Computed values

detailed balance with unit sticking on rev-vdW-DF2 run on HN(CH₃)₂/Mo(321) (remark: this method missed its lab check on binding energies) finished: lg(k_des/s⁻¹) at T = 200 °C = 2.2, lg(k_des/s⁻¹) at T = 300 °C = 4.6, lg(k_des/s⁻¹) at T = 400 °C = 6.3
r²SCAN+rVV10 run on amorphous SiO2 with 4.1 OH per nm², reaction O-[C3H9Si]* + ZnEt2 → O-ZnEt* + [C3H9Si]Et (ZnEt2 = diethylzinc) at a full inhibitor layer of (dimethylamino)trimethylsilane (bound by SiMe3(NMe2) + H* → SiC3H9* + C2H7N; 2.8 per nm²), less one molecule per cell,, 1.45 nm² cell (remark: not checked against measurements; one patch of a glass that a learned potential made; the slab has a lower form) finished: apparent barrier (transition state vs. separated reactants) = 1.42 eV, activation barrier from the adsorbed state = 2.21 eV, energy of the adsorbed products relative to the separated reactants = -0.52 eV, ΔE_r for non-interacting reactants going to non-interacting products = 0.05 eV
HSE06 ΔSCF run on a-Al₂O₃ on a-InGaZn₄O₇, Zn atom (bonded to 3 O at 1.98 to 2.12 Å and 1 C at 2.00 Å; bonded to the added C; 3.6 Å into the amorphous InGaZn4O7 from the interface) at C on O's site with added H (charge -1; 1.6 Å into the amorphous InGaZn4O7 from the interface) in a stack (remark: atoms' shifts narrowly missed their lab check; one small model of the interface; a lower structure may be missing) finished: Zn 2p BE shift vs. the same atom without the defect = -0.56 eV
a mean-field microkinetic model on rev-vdW-DF2 (worse than guessing on published processes) run on thermal ALD of RhSi on Si-terminated MnP-type RhSi(011) (axes b < a < c) from Rh(C2H4)2Cp, then SiHCl3, then H2, doses: 10 Pa for 2 s then 100 Pa for 10 s then 100 Pa for 10 s, with 5 s purges (remark: this model missed its lab check; the model has no sink for the precursor's carbon, so any that stays limits growth; no sign that the precursor is stable; some by-products' volatility is assumed; rests on which adsorbates are assumed to crowd each other; the precursor may go on decomposing, so the real window may end far lower; the film may be impure) finished: high-temperature end of the ALD window for a scan from 50 to 400 °C = 300 °C
scalar-relativistic PBE0 run on isolated C⁰–Te⁰ atom pair, lowest electronic state found, head-on collision, by centre-of-mass energy (remark: not checked against measurements) finished: internuclear separation at closest approach for E = 1 eV = 1.467 Å, internuclear separation at closest approach for E = 3 eV = 1.421 Å, internuclear separation at closest approach for E = 10 eV = 1.310 Å, internuclear separation at closest approach for E = 30 eV = 1.139 Å, internuclear separation at closest approach for E = 100 eV = 0.883 Å, internuclear separation at closest approach for E = 300 eV = 0.649 Å
harmonic transition-state theory on RPBE//rev-vdW-DF2 run on acac-release step SiH₃OC(CH₃)(CHC(CH₃)(O))* ⟶ acac* + SiH₃* at the Co(0001) surface, acac: acetylacetonate (remark: the path may rise further; it probably has a faster way to split; only an estimate, as no saddle converged; further bonds break past the saddle) finished: 300 °C reverse rate constant per site at unit coverages, log10(k/s⁻¹) = 6.8, log₁₀ of the surface reaction probability per collision from the gas phase at 300 °C = -8.7
detailed balance with unit sticking on RPBE//rev-vdW-DF2 run on adsorbed RhCl₃ on Al/Rh-terminated RhAl(110) (remark: the same calculation in rev-vdW-DF2 missed its lab check on binding energies; some starts fell apart, so it may be short-lived) finished: lg(k_des/s⁻¹) at T = 200 °C = -13.3, lg(k_des/s⁻¹) at T = 300 °C = -7.9, lg(k_des/s⁻¹) at T = 400 °C = -4.2
HSE06 ΔSCF on r²SCAN+rVV10 geometries run on bare monoclinic ZrO2(-111), surface Zr atom (bonded to 6 O, and to N of the adsorbate; 1.1 Å below the adsorbate-free surface's top heavy atom) beside intact adsorbed aniline, coverage 0.75 per nm² (remark: its lab check passed, but had no case like this; less sure for a transition metal in a compound) finished: zirconium 3d5/2 core-electron binding energy shift (ΔCEBE) from the same level in the substrate = 0.10 eV
RPBE run on cubic BN [F4̄3m, #216], in shear on (111) along [1-10], other stresses relaxed (remark: not checked against measurements; the crystal gives way abruptly) finished: engineering shear strain γ_m corresponding to the stress maximum = 29.8 %
HISS run on missing O atom with H added, near the boundary of amorphous SiO₂ on amorphous InGaZnO₄, 5.6 Å into the amorphous SiO2 from interface 1 (remark: one site in one model; a metastable level in HSE06; the passivant doesn't stay bonded at the defect; its depth differs with its charge; the same calculation in HSE06 missed its lab check) finished: E_t − E_v (+2/+1), a-InGaZnO₄ = 1.54 eV
DFT (r2SCAN) run on 4H-SiC (P63mc) doped with 7.6×10²⁰ cm⁻³ Ge (1.56% of the Si sublattice), periodic array of neutral dopants, site beside 4 C (hexagonal), at the undoped r2SCAN lattice, site symmetry 3m, no spin-orbit coupling (remark: not checked against measurements; another form is close in energy, and other methods may prefer it) finished: conduction-band velocity normalised to the undoped value, after correction for supercell folding, at the energy to which one electron per dopant would fill the band = 1, retained spectral weight (unfolded conduction band, at the level for 1 electron/dopant) = 99 %, Ge character of the conduction band at the Fermi level corresponding to one electron per dopant = 1.2 %, pre-doping CB weight on the replaced atom at E_F for 1 e⁻ per dopant = 1.2 %
DFT (r2SCAN) run on La-doped wurtzite Al₀.₆₇Sc₀.₃₃N with La on 8.33% of cation sites, (0001) film at -3% biaxial strain, one quasi-random Al28Sc16La4N48 cell, single domain (remark: the same calculation in r2SCAN+rVV10 missed its lab check) finished: piezoelectric modulus d33,f of a laterally clamped film along the surface normal = 6.30 pm/V
hybrid DFT (HSE06) run on polar orthorhombic (Pca21) HfO₂ with Mg on 9.38% of the cation sites and compensating vacancies on 4.69% of the O sites, stress-free, one quasi-random Hf29Mg3O61 cell, single domain, axis 1 the long one and 3 along the polarization as counted from fluorite (remark: not checked against measurements; uncertain, as one strain is very soft) finished: piezoelectric strain coefficient d31 = 1.0 pm/V, piezoelectric strain coefficient d32 = -1.9 pm/V, piezoelectric strain coefficient d15 = 2.6 pm/V, piezoelectric strain coefficient d24 = 14.0 pm/V
r²SCAN+rVV10 run on polar o-phase (Pca21) ZrO₂ (100) film with 6 layers of metal ions and vacuum on both sides, polar axis c, 1×2 cell, bare, doped with 1 Ti for Zr per 51 Å² cell, dopants in the second cation layer (remark: not checked against measurements; the doped film is only metastable) finished: site-averaged titanium effective coordination number = 4.1, mean Ti bond distance = 1.873 Å, mean Ti Bader charge = 2.29 e, mean Δ(bond vector) far from dopants = 0.03 Å
B3LYP-D4/C-PCM run on the aqueous cleavage of the Si-O bond of Si(OH)3-OSiH3 (a cluster model of SiO2) by HF, 3 further explicit waters, etchant at 1 mol/L, associative path (remark: this method missed its lab check) finished: Gibbs free energy increase at 25 °C between the two points that define the ωB97M-V barrier = 63.8 kJ mol⁻¹
transition-state theory on r²SCAN+rVV10 run on amorphous C₉₆H₅₄ (a-C:H, [H] = 36 at.%), one N2 molecule, at one cell's bottleneck, in a ring of 17 C atoms, centred 1.58 Å from the nearest atom of the undisturbed glass, closest contact N to H 2.01 Å (remark: not checked against measurements; the glass is a bond-switching model; for the intact gas, which may also react with the glass; uncertain by an order of magnitude or more; a real film may be far more permeable) finished: log10 of that cell's dilute-gas permeability in mol/(m s Pa) at 25 °C = -50.1, log10 of that cell's dilute-gas permeability in mol/(m s Pa) at 200 °C = -37.3, log10 of that cell's dilute-gas permeability in mol/(m s Pa) at 400 °C = -30.8